Compound  Case  Theory  Remark  Average Cl–Hf distance for added Cl with 1 bonded Hf neighbours [Å]
OH-terminated a-HfO2 (6.7 OH/nm² before exposure) after taking up 6.7 HCl/nm²  1.20 nm^2 surface supercell  r2SCAN+rVV10  a rebuilt layer, which a real surface needn't reach; one patch of a glass that a learned potential made  2.761